adsorbate-free In2O3(111) (bixbyite), reaction In(OCH3)2* + CH3OH(g) → In(OCH3)3* + H* (on O) at a top In atom (originally bonded to 5 O), lateral cell area of 1.78 nm² | HSE06-D3(BJ)//r²SCAN+rVV10 (remark: not checked against measurements; a state may be metastable) | reaction energy for uptake of the ligand: -0.86 eV
clean Si(001)-(2×1) apart from the reaction site, reaction I* + H* → HI(g) (recombinative desorption) at the two atoms of one dimer (Ge-I and Ge-H), 2.36 nm² slab cell | transition-state theory on HSE06-D3(BJ)//r²SCAN+rVV10 (remark: r2SCAN+rVV10 missed its lab check on barriers; the products lie above the transition state) | lg(k/s⁻¹) at 400 °C: 0.7 | lg(k/s⁻¹) at 600 °C: 3.7 | lg(k/s⁻¹) at 800 °C: 5.6 | lg(k/s⁻¹) at 1000 °C: 6.8